With WC, we obtain for ordered In$_{0.5}$Ga$_{0.5}$Sb [P3m1, #156] (remark: doubtful) a C44 of 19.26 GPa, a ν$_{H}$ of 0.289, an empirically predicted hardness H$_{V}$ of 3.369 GPa, a polycrystalline longitudinal sound velocity of 3.690 km/s, a speed of sound (shear waves, polycrystal) of 2.009 km/s and a Debye characteristic temperature from elastic data of 209.8 K.
Calculations on CaCu$_{2}$GeSe$_{4}$ [I$\bar{4}$, #82] with MACE-MPA-0 (machine-learned potential) yield a C44 of 11.38 GPa.
With GFN1-xTB (tight binding), we obtain for ordered Ga$_{0.875}$Al$_{0.125}$Sb$_{0.25}$As$_{0.75}$ [R3, #146] a C44 of 30.60 GPa, a ν$_{H}$ of 0.272, an empirically predicted hardness H$_{V}$ of 4.548 GPa, a polycrystalline longitudinal sound velocity of 4.174 km/s, a speed of sound (shear waves, polycrystal) of 2.335 km/s and a Debye characteristic temperature from elastic data of 273.3 K.
With MACE-MPA-0 (machine-learned potential), we obtain for Co$_{6}$Zn$_{2}$BN [P4/mmm, #123] a C44 of 69.10 GPa.
With PET-OMAD-S+D3(BJ) (machine-learned potential), we obtain for Ag$_{3}$AuI$_{4}$ [P3m1, #156] a C44 of 11.70 GPa.
With PET-OMat-S (machine-learned potential), we obtain for In$_{4}$AlN$_{3}$P$_{2}$ [R3m, #160] a C44 of 33.54 GPa, a ν$_{H}$ of 0.338, an empirically predicted hardness H$_{V}$ of 4.810 GPa, a polycrystalline longitudinal sound velocity of 4.961 km/s, a speed of sound (shear waves, polycrystal) of 2.455 km/s and a Debye characteristic temperature from elastic data of 310.0 K.
Calculations on SrPd$_{2}$AsP [I4mm, #107] with PET-MAD-S 1.6 (machine-learned potential) yield a C44 of 44.48 GPa, a ν$_{H}$ of 0.298, a polycrystalline longitudinal sound velocity of 4.355 km/s, a speed of sound (shear waves, polycrystal) of 2.337 km/s and a Debye characteristic temperature from elastic data of 292.2 K.
Calculations on SrPbSe$_{2}$ [R$\bar{3}$m, #166] (on the lattice of CaPbSe2) with MACE-MPA-0 (machine-learned potential) yield a C44 of 45.84 GPa, a ν$_{H}$ of 0.304, a polycrystalline longitudinal sound velocity of 3.851 km/s, a speed of sound (shear waves, polycrystal) of 2.045 km/s and a Debye characteristic temperature from elastic data of 222.6 K.
With PET-OMAD-S+D3(BJ) (machine-learned potential), we obtain for Ga4TeSeS2 [P3m1] a C44 of 11.67 GPa.
Calculations on Li$_{3}$Ga [Fm$\bar{3}$m, #225] with DFT (LDA) yield a C44 of 36.23 GPa, a ν$_{H}$ of 0.239, a polycrystalline longitudinal sound velocity of 4.777 km/s, a speed of sound (shear waves, polycrystal) of 2.797 km/s and a Debye characteristic temperature from elastic data of 377.9 K.
Calculations on NaTiNCl [R3m, #160] with PET-OMat-S (machine-learned potential) yield a C44 of 25.01 GPa, a ν$_{H}$ of 0.267, a polycrystalline longitudinal sound velocity of 6.008 km/s, a speed of sound (shear waves, polycrystal) of 3.389 km/s and a Debye characteristic temperature from elastic data of 452.7 K.
With DFT (LDA), we obtain for ordered Hg$_{0.5}$Zn$_{0.5}$Se [P6$_{3}$mc, #186] a C44 of 18.73 GPa, a ν$_{H}$ of 0.351, a polycrystalline longitudinal sound velocity of 3.548 km/s, a speed of sound (shear waves, polycrystal) of 1.699 km/s and a Debye characteristic temperature from elastic data of 194.9 K.